orthorhombic HgO, strained +0.75% in shear between [001] and [100] by PBE+D3(BJ) → static dielectric constant 11.7; vs measured: unstrained HgO (Pnma): static permittivity 9.4 (298 K, yellow form, at 100 kHz)
Nb8Ni2SnSi (P422), +1.5% biaxial strain in the (110) plane by GGA-PBEsol → volume 16.7 Å³/atom
B2 RuZr by GGA-PBE → density of states within about 0.2 eV of the Fermi level 0.314 states/eV per atom
Co3Mo3Ta2 (Amm2), 7.5 GPa by GGA-PBE → lattice constant a 4.341 Å, lattice constant b 5.171 Å, lattice constant c 10.05 Å, density 12.17 g/cm³, mean distance to the nearest neighbour 2.561 Å, shortest distance from Co to its first shell of neighbours 2.551 Å
Zn5SSe3Te (Imm2) by GGA-PBEsol → longest distance from Se to its first shell of neighbours 2.449 Å
NiCoSi4 (P4/mmm), -4.5% (001) biaxial strain by GFN1-xTB (tight binding) → volume 14.2 Å³/atom
SnSi2O6 (C2) by HSE06@PBE → calculated smallest direct gap 5.273 eV
SnSi5 (P3m1), fixed GeSi5 cell by GGA-PBE → bulk modulus 103 GPa
Zn2STe (P3m1), P3m1 site ordering, fraction of unlike pairs = 25% by GGA-PBE → volume 24.6 Å³/atom
V2TiLa4O12 (P1) by PBE+U → volume 12.5 Å³/atom
NbRb3O8 (I-42m) by HSE06@PBE → calculated smallest direct gap 5.293 eV
Zn2GaNi (P4/mmm) by PET-OMat-S (machine-learned potential) → elastic constant C11 133.3 GPa, elastic constant C12 41.76 GPa, elastic constant C13 51.00 GPa, elastic constant C33 90.24 GPa, elastic constant C44 -18.67 GPa
Cd6As3Sb (R-3m) by GGA-PBEsol → density of states within about 0.2 eV of the Fermi level 0.261 states/eV per atom
wurtzite ZnSe, -1% (0001) biaxial strain by GGA-PBE → lattice constant a 4.010 Å, lattice constant c 6.689 Å, density 5.148 g/cm³, mean distance to the nearest neighbour 2.469 Å, shortest distance from Zn to its first shell of neighbours 2.469 Å, longest distance from Zn to its first shell of neighbours 2.486 Å; vs measured: unstrained ZnSe (wurtzite, P63mc): a = 4 Å (metastable phase), density 5.26 g/cm³ (300 K)
Ni5Cu3In4 (P3m1), +2% uniaxial strain along [0001], other dimensions held by GGA-PBEsol → calculated band gap 0.00 eV
SrCo3P (P4/nmm) by GGA-PBE → largest spin moment on one atom 1.450 μB
Co2Ni2SiGe (P3m1) by SevenNet-l3i5 (machine-learned potential) → volume 11.2 Å³/atom
NbHfN2 (Pmma) by GGA-PBE → density 11.04 g/cm³, mean distance to the nearest neighbour 2.243 Å
Ge3Sb2Se3Te3 (C2/m) by SevenNet-l3i5 (machine-learned potential) → formation energy -0.12 eV/atom
BN (F-43m) by DFT-LDA → longitudinal speed of sound in a polycrystal 16.15 km/s, transverse speed of sound in a polycrystal 10.63 km/s, elastic Debye temperature 1935 K; vs measured: longitudinal speed of sound 16000 m/s (zinc blende, orientational average, inelastic X-ray scattering), transverse speed of sound 11200 m/s (zinc blende, orientational average, inelastic X-ray scattering), Debye temperature 1700 K (zincblende)
Cr2FeS2Se2 (C2/m), +1.6% (001) biaxial strain by GGA-PBE → density of states within about 0.2 eV of the Fermi level 0.528 states/eV per atom, spin polarisation near the Fermi level 86.56 %, largest spin moment on one atom 3.041 μB, energy relative to the unstrained cell 2.733 meV/atom, mean in-plane stress, positive in tension 1.845 GPa
Zr3SrBa2O9 (P4/mmm) by GGA-PBE (remark: doubtful) → hole mass (harmonic mean over directions) 1.280 m_e
In2TeS (Fdd2) by PET-MAD-S 1.6 (machine-learned potential) → shear modulus (Hill average) 15.12 GPa, Young's modulus (Hill average) 37.84 GPa, highest zone-centre vibration of the computed cell 310.8 cm⁻¹, energy relative to the Pmn21 order -12.10 meV/atom, Poisson's ratio (Hill average) 0.251, longitudinal speed of sound in a polycrystal 2.879 km/s
HfTiSe2Te2, sheet, +2.4% uniaxial strain in its plane, at right angles to a shortest lattice vector by GGA-PBE → work function 4.96 eV